Calculated properties

Task: estimate the HSE06+D3(BJ) result for PSe2 (C2).
Answer: calculated lowest direct band-gap energy E_dir 2.192 eV

Q: What does PET-MAD-S 1.6 (machine-learned potential) give for trigonal rubidium potassium niobium oxide RbK₂Nb₃O₉ (P3m1, No. 156)?
A: The bulk modulus B is 102 GPa.

Q: What does HSE06 give for tetragonal Hf-Cr compound Hf₄Cr (I4/m, No. 87)?
A: The calculated electronic band gap is 0.00 eV.

Task: estimate the PET-OMAD-S (machine-learned potential) result for monoclinic lithium barium strontium phosphide Li₄Ba₃SrP₄ (C2/m, No. 12).
Answer: Voigt–Reuss–Hill shear modulus 29.63 GPa, modulus of elasticity (Hill average) 70.97 GPa, highest Γ-point phonon frequency of the simulation cell 384.6 cm⁻¹, ΔE_mix vs. P63/mmc LiBaP and P63/mmc LiSrP 4.994 meV per atom, isotropic Poisson ratio (VRH) 0.197 and longitudinal wave velocity of the polycrystalline aggregate 4.574 km s⁻¹

Task: estimate the MACE-MPA-0 (machine-learned potential) result for Cs2PdO2 (Cmc21).
Answer: volume 22.2 A^3/atom

Q: What does r2SCAN give for Ti2TaAl9 (Fmmm)?
A: The volume is 15.6 A^3/atom.

Task: estimate the rev-vdW-DF2 result for L11 PtCu (R3̄m, No. 166) (at 6 GPa) (remark: without LO-TO splitting).
Answer: ω_max(Γ) 247 cm⁻¹

Task: estimate the WC result for monoclinic Rh-Pt-Zn-Cd compound Rh₃Pt₆ZnCd₂ (C2/m, No. 12) (remark: doubtful: it includes the strain energy of another functional's geometry).
Answer: ΔE_mix vs. Cmmm RhPt₂Zn and Cmmm RhPt₂Cd 5.556 meV per atom

Q: What does v2-sregTM give for In2S3 (R-3c)?
A: The calculated lowest direct band-gap energy E_dir is 1.177 eV.
As measured, In2S3 (β, I41/amd) has a smallest direct gap of 2.03 eV (300 K, optical).

Q: What does mBEEF give for orthorhombic Mg-Pt-Ni compound MgPt₂Ni (Cmmm, No. 65)?
A: The magnetic moment per atom is 0.28 μ_B/atom.

Q: What does r2SCAN give for orthorhombic CuIrSiS₄ (Imma, No. 74) (remark: without LO-TO splitting)?
A: The ω_max(Γ) is 464 cm⁻¹.

Task: estimate the HSE06 result for cubic BNbO₄ (F4̄3m, No. 216).
Answer: formation enthalpy -2.65 eV atom⁻¹